DFT results

Q: What does MACE-MPA-0 (machine-learned potential) give for Y2SiS in C2/m?
A: The volume per atom is 23.2 A^3/atom.

Task: estimate the HSE06 result for MgCu2In in #123 (remark: without LO-TO splitting).
Answer: maximum zone-center phonon frequency (no LO-TO splitting) 248 cm^-1

Task: estimate the rVV10 result for orpiment (arsenious sulfide) in #14.
Answer: lowest ω_opt(Γ) (< 0 if imaginary) 23.43 cm^-1

Task: estimate the r²SCAN+D3(BJ) result for K2YInO4 in #10.
Answer: volume per atom 15.1 A^3/atom

Task: estimate the PBEsol result for Zr2MoRh in #225.
Answer: lowest ω_opt(Γ) (< 0 if imaginary) 174.6 cm^-1, electron-phonon mass enhancement parameter λ 0.566 and average distance an electron travels between collisions at room temperature 8.540 nm

Task: estimate the r2SCAN result for ZnCdSSe in #8 (at 1 GPa).
Answer: a-axis length 15.05 Å, b 4.025 Å, length of lattice vector c 7.052 Å, density 5.075 g/cm^3, average nearest-neighbor distance 2.411 Å and shortest Se–X distance (X in the first shell) 2.447 Å

Q: What does MACE-MPA-0 (machine-learned potential) give for Zn7Se6Te in #160?
A: The G_VRH is 24.20 GPa, the E_Hill is 63.13 GPa, the elastic tensor component C11 is 92.48 GPa, the elastic tensor component C12 is 37.13 GPa, the elastic tensor component C13 is 30.76 GPa and the elastic tensor component C33 is 102.2 GPa.

Task: estimate the LDA result for Sr2Ni3P4 in P-4m2.
Answer: average DOS within approximately ±0.2 eV of the Fermi level 0.470 states/eV per atom

Q: What does HSE12 give for Pt2Ag3Au3 in #69?
A: The volume per atom is 16.8 A^3/atom.

Q: What does BEEF-vdW give for rhombohedral Sb2Te3 in R-3m (+3.6% shear strain between [11-20] and [0001])?
A: The lowest ω_opt(Γ) (< 0 if imaginary) is 41.30 cm^-1.

Q: What does r2SCAN give for VWCu2 in #65 (same cell size and shape as VWIr2)?
A: The average nearest-neighbor distance is 2.716 Å and the mean distance d_avg of the 12 nearest atoms from the Cu site is 2.726 Å.

Task: estimate the HISS+SOC result for Sc2AlN3 in #63.
Answer: calculated minimum direct band gap 2.303 eV and hole conductivity effective mass (directional harmonic mean) 0.400 m0

Q: What does HSE06 give for InAl3P2Sb2 in C2?
A: The calculated band gap is 1.78 eV.

Task: estimate the HSE06 result for double perovskite NaLa2TaO6 (+3% [100] uniaxial strain).
Answer: calculated band gap 5.71 eV

Task: estimate the MACE-MPA-0 (machine-learned potential) result for Hf2CSb in P63/mmc.
Answer: volume per atom 17.3 A^3/atom

Q: What does PBEsol give for Bi6O8S in #148?
A: The E_form is -1.14 eV/atom.

Q: What does PBEsol give for SnGe4O9 in C2?
A: The total (electronic + ionic) dielectric constant is 21.2.

Task: estimate the MS-B86bl result for RuCoNiAl3 in #99 (biaxial ε_∥ = -2%, (001) plane).
Answer: average DOS within approximately ±0.2 eV of the Fermi level 0.340 states/eV per atom, strain energy per atom 11.02 meV per atom and mean in-plane stress σ_∥ (positive = tensile) -7.390 GPa

Task: estimate the r2SCAN result for α-titanium (biaxial ε_∥ = +2.4%, (10-10) plane).
Answer: average DOS within approximately ±0.2 eV of the Fermi level 1.029 states/eV per atom, mean magnitude of the group velocity on the Fermi surface 2.890 10⁵ m/s, strain energy per atom 12.61 meV per atom and mean in-plane stress σ_∥ (positive = tensile) 4.565 GPa

Task: estimate the optB86b-vdW result for ScRu3C in #221.
Answer: E_form -0.29 eV/atom

Q: What does r2SCAN give for ordered SiSe1.5S0.5 in #42 (remark: doubtful: it relaxed to a cell whose proportions differ from the given one's by over 8%)?
A: The average DOS within approximately ±0.2 eV of the Fermi level is 0.330 states/eV per atom.

Task: estimate the r2SCAN result for ZrTaSi in I4/mmm.
Answer: average DOS within approximately ±0.4 eV of the Fermi level 0.471 states/eV per atom

Q: What does DD-r²SCANH give for AlSBr in C2/m (on the lattice of AlSCl)?
A: The calculated band gap is 5.22 eV.

Task: estimate the r2SCAN result for ScAgAu in #107.
Answer: volume per atom 18.4 A^3/atom

Q: What does PBEsol give for LaScGa2 in #123 (-1% [001] uniaxial strain)?
A: The calculated band gap is 0.00 eV.

Task: estimate the SOGGA result for Mg3Er in Fm-3m.
Answer: net spin moment 0.62 Bohr magnetons per atom

Q: What does HSE06 give for CsAcO2 in #194?
A: The calculated band gap is 4.18 eV.

Task: estimate the PBEsol result for HgSb2S4 in C2/m.
Answer: E_form -0.28 eV/atom

Task: estimate the r2SCAN result for RbYIn2I6 in #146.
Answer: hole conductivity effective mass (directional harmonic mean) 0.804 m0

Task: estimate the r2SCAN result for ZrTiAl6 in P-6m2.
Answer: electron-phonon resistivity at 300 K 36.6 μΩ·cm

Task: estimate the SevenNet-0 (machine-learned potential) result for Sr5Ca3Ru2N8 in P1.
Answer: G_VRH 17.78 GPa, E_Hill 46.81 GPa, maximum phonon frequency at Γ (simulation cell) 581.5 cm^-1, Voigt-Reuss-Hill Poisson ratio ν_VRH 0.316, polycrystalline longitudinal sound velocity 3.819 km s⁻¹ and S-wave velocity of the polycrystalline material 1.981 km s⁻¹

Task: estimate the HISS result for ilmenite-type lithium metaniobate (+3% [1-100]/[11-20] shear strain).
Answer: calculated band gap 6.35 eV
As measured, unstrained LiNbO3 (R3c) has a band gap of 4.0 eV (approximate).